Simulation summary

GGA-PBE gives a Va(Mg)^{×} center (site 1 of 3) in Mg2O3Zn [C2/m] (36-atom supercell) a mean outward shift of the defect site's first shell of neighbours of 0.159 Å and a largest shift of a host atom of 0.179 Å.
rVV10 gives a Mo(Te)^{×} center (next to 3 Mo) in ordered W0.25Mo0.75SeTe [Imm2] (24-atom supercell) a mean outward shift of the defect site's first shell of neighbours of -0.158 Å and a largest shift of a host atom of 0.185 Å.
GGA-PBE gives a neutral Ni vacancy in CoNi3Si8 [Pm-3m] (24-atom cell) a mean outward shift of the defect site's first shell of neighbours of -0.083 Å and a largest shift of a host atom of 0.084 Å.
r2SCAN meta-GGA gives a Va(Ag)^{×} center (site 1 of 3) in Ag3Au3In2 [P2] (32-atom supercell) a mean outward shift of the defect site's first shell of neighbours of -0.049 Å and a largest shift of a host atom of 0.126 Å.